formula & system & method & remark & energy required to remove the adatom from the surface to vacuum as a free atom [eV] \\
\hline
a single Mg adatom on bare monoclinic HfO2(-111) & unreacted with the surface & PBEsol & the same calculation in r2SCAN+rVV10 missed its lab check; rests on an intact structure that is metastable against reacting with the surface & 0.85 \\
single Sn adatom on a free monolayer of MoS2, with one top S in 16 missing & no chemical reaction with the support & r²SCAN+rVV10 & this method missed its lab check & 3.46 \\
single Rh_ad on TiN(111) + 1 ML F (adlayer at the next N lattice positions) & including reactions with the surface & r²SCAN+rVV10 & this method missed its lab check; it reacts with the surface, and a lower structure may well be missing; an idealized termination & 2.66 \\
single Ta adatom on β-Si3N4(10-10) with 4.5 NH2 and 4.5 NH per nm² & no chemical reaction with the support & PBEsol & the same calculation in r2SCAN+rVV10 missed its lab check & 2.03 \\
single Mn adatom on Ru(0001), with a quarter layer of O in hcp hollows (2×2) & no chemical reaction with the support & RPBE & the same calculation in r2SCAN+rVV10 missed its lab check & 2.54 \\
adsorbed Ru monomer on fully H-capped Si(111) (one H per topmost Si) & including reactions with the surface & rev-vdW-DF2 & the same calculation in r2SCAN+rVV10 missed its lab check; an atom lies within the surface; it reacts with the surface, and a lower structure may well be missing & 5.14 \\